Calculated properties

[a collision-limit estimate on PBE0-D3(BJ)] the gas-phase reaction [Y(NH2)3]2 → 2 Y(NH2)3 (remark: not checked against measurements): log10 of an upper bound on the high-pressure rate constant in s⁻¹ at 200 °C = -8.3, log10 of an upper bound on the high-pressure rate constant in s⁻¹ at 300 °C = -3.3, log10 of an upper bound on the high-pressure rate constant in s⁻¹ at 400 °C = 0.2
[a collision-limit estimate on ωB97M-V//PBE0-D3(BJ)] gas-phase reaction WF6(NH2Me) → WF6 + MeNH2 (remark: not checked against measurements; at the collision or kT/h limit): log10 of an upper bound on the high-pressure rate constant in s⁻¹ at 400 °C = 13.1
[a collision-limit estimate on PBE0-D3(BJ)] gas-phase reaction Co(CO)2(NO)(NH3) → Co(CO)(NO)(NH3) + CO (remark: not checked against measurements; the functionals disagree widely): log10 of an upper bound on the high-pressure rate constant in s⁻¹ at 200 °C = 4.3, log10 of an upper bound on the high-pressure rate constant in s⁻¹ at 300 °C = 6.7, log10 of an upper bound on the high-pressure rate constant in s⁻¹ at 400 °C = 8.4
[a collision-limit estimate on PBE0-D3(BJ)] gas-phase reaction Zr(MeCp)(NEtMe)3 → Zr(MeCp)(NEtMe)2 + NEtMe (remark: not checked against measurements): log10 of an upper bound on the high-pressure rate constant in s⁻¹ at 200 °C = -15.4, log10 of an upper bound on the high-pressure rate constant in s⁻¹ at 300 °C = -9.1, log10 of an upper bound on the high-pressure rate constant in s⁻¹ at 400 °C = -4.7
[a collision-limit estimate on ωB97M-V//PBE0-D3(BJ)] the gas-phase reaction [V(OEt)4]2 → 2 V(OEt)4 (remark: not checked against measurements; a ground state's spin is unsure): log10 of an upper bound on the high-pressure rate constant in s⁻¹ at 200 °C = 9.0, log10 of an upper bound on the high-pressure rate constant in s⁻¹ at 300 °C = 11.2, log10 of an upper bound on the high-pressure rate constant in s⁻¹ at 400 °C = 12.7
[a collision-limit estimate on r2SCAN-D4//PBE0-D3(BJ)] gas-phase reaction InCl2(OCH2CF3) → InCl2 + OCH2CF3 (remark: not checked against measurements): log10 of an upper bound on the high-pressure rate constant in s⁻¹ at 200 °C = -11.4, log10 of an upper bound on the high-pressure rate constant in s⁻¹ at 300 °C = -5.9, log10 of an upper bound on the high-pressure rate constant in s⁻¹ at 400 °C = -2.1
[a collision-limit estimate on CCSD(T)//PBE0-D3(BJ)] gas-phase reaction CuBr2 → CuBr + Br (remark: not checked against measurements; a large T1 diagnostic; the program warned about an electronic state): log10 of an upper bound on the high-pressure rate constant in s⁻¹ at 200 °C = -4.9, log10 of an upper bound on the high-pressure rate constant in s⁻¹ at 300 °C = -1.2, log10 of an upper bound on the high-pressure rate constant in s⁻¹ at 400 °C = 1.4
[a collision-limit estimate on ωB97M(2)//PBE0-D3(BJ)] gas-phase reaction ZrCp2Et2 → ZrCp2Et + Et (remark: not checked against measurements): log10 of an upper bound on the high-pressure rate constant in s⁻¹ at 200 °C = -4.8, log10 of an upper bound on the high-pressure rate constant in s⁻¹ at 300 °C = -0.4, log10 of an upper bound on the high-pressure rate constant in s⁻¹ at 400 °C = 2.6